Within DFT (r2SCAN), Ni3Al2Sb2 (No. 8) (sheared by +2.4% between the [001] and [010] axes) is found to have a calculated energy gap of 0.00 eV.